DFT results

compound & symmetry & system & method & remark & result \\
\hline
amorphous InGaZnO4 of low density (4.75 g/cm³) & - & H atom (neighbours Ga at 1.56 Å (which has 3 O); nearest O at 2.65 and 2.73 Å) at interstitial H (charge -1; as H on metal; nearest metals Ga at 1.6 Å, Zn at 2.4 Å, Ga at 3.3 Å, Zn at 3.4 Å and Zn at 3.5 Å) & r²SCAN & such values missed their lab check, which had only other elements; a learned potential made the glass; usually not the lowest form at this charge & quadrupole coupling C_Q of ²H 0.069 MHz; field-gradient asymmetry η 0.10 \\
SiF$_{4}$* on the Si-terminated hexagonal MoSi$_{2}$(10-11) surface & - & - & rev-vdW-DF2 & - & longest F-Si bond length within the adsorbate 1.58 Å \\
gaseous Ti(OMe)2 & - & name: dimethoxotitanium & B2GP-PLYP-D3(BJ)//ωB97X-D3(BJ) & the singlet is spin-contaminated, so the true gap is probably about twice this & electronic energy of the singlet relative to the triplet 0.37 eV \\
Fe(CO)$_{3}$(PH$_{3}$) + CO dissociation channel of the isolated Fe(CO)$_{4}$(PH$_{3}$) molecule & - & - & r2SCAN-D4//ωB97X-D3(BJ) & not checked against measurements; the double hybrid and the other functionals disagree; a ground state's spin is unsure & bond dissociation energy at 0 K 1.88 eV \\
hydrolysis of Si(OH)$_{2}$F–OSi(OH)$_{3}$ (a cluster mimicking SiO$_{2}$) at the Si–O bond promoted by NH$_{3}$(aq) & - & 3 additional explicit H₂O, etchant at 1 mol L⁻¹, associative reaction path & ωB97M-V/SMD//B3LYP-D4 & this method missed its lab check & Gibbs energy barrier at 25 °C (largest rise from the reactants or any minimum reached first) 42.1 kJ/mol; log10 of the Eyring rate per bond in s⁻¹ (25 °C, 1 mol/L of etchant) 5.4; log10 of the second-order Eyring rate constant per bond in L mol⁻¹ s⁻¹ (25 °C, dilute limit) 6.1 \\
iridium silicide IrSi & Pnma & silicon atoms randomly occupying iridium lattice sites, Ir-site fraction 24%, overall site fraction 12.0/100 & LDA on PBEsol geometries & a cell changed shape, which a film might not allow & density of states at the Fermi level 0.22 states/(eV atom) \\
α-quartz SiO2 & P3221 & Zr on Si's site next to interstitial H, charge +1, atom: Si with 4 O at 1.58 to 1.70 Å, 2.3 Å from the defect & PBEsol ΔSCF on r2SCAN geometries & such values missed their lab check; the frozen core may make Si's shifts 10 to 20% too large & core-level Si 2p binding-energy shift (relative to the perfect crystal) 1.35 eV \\
decomposition of the SiBr adsorbate to Br and Si adatoms on molybdenum (321) & - & - & r2SCAN+rVV10//rev-vdW-DF2 & the same calculation in rev-vdW-DF2 missed its lab check; the saddle is mainly another motion than the bond's breaking & activation barrier from the adsorbed reactant 0.21 eV \\
4H-SiC & P6$_{3}$mc & substitutional Be on the C site (Be$_{\mathrm{C}}$), at the k site of C, total magnetic moment 3 μ_B for q = +1 and 2 μ_B for q = 0 & r2SCAN + one-dimensional multiphonon theory with HSE06 coupling & one charge is never the lowest (negative U); the same atoms are lower as another defect; the spin is unsure; from an extrapolated curve; other routes probably dominate; such values missed their lab check badly, and real capture can be far faster & direct multiphonon capture cross-section at 300 K (electron capture at charge +1) 1.6e-22 cm² \\
bare TiN(100) & - & surface N atom (bonded to H and 5 Ti; level with the adsorbate-free surface's top heavy atom) beside reacted CF3COOH (split into C2F3O2 (on Ti) and H (on N)), coverage 0.86 per nm² & r2SCAN on r2SCAN+rVV10 geometries & other products may be lower & Bader charge of N (ground state) -1.70 e; Bader charge of N (with the core hole, counting its charge) -1.47 e \\
perovskite SrTiO3 with 3 Ba for Sr in 4 formula units & - & lowest arrangement found, (001) film clamped to the lattice of SrVO3, space group P4mm, pseudocubic axes a ≤ b & LDA & not checked against measurements; functionals give different forms of the perovskite cell; for one orientation of the dopants; the cell is polar, so this may be a frozen ferroelectric's response; omits the quantum motion that keeps real SrTiO3 non-polar; includes local shifts around the defects & ionic polarization from formal charges 37.1 μC/cm² \\
the gas-phase dissociation HMe-amd → CH3NC(CH3)NH + CH3 & - & parent molecule: N,N'-dimethylacetamidine & ωB97M-V//ωB97X-D3(BJ) & not checked against measurements & bond dissociation energy at 0 K 3.36 eV \\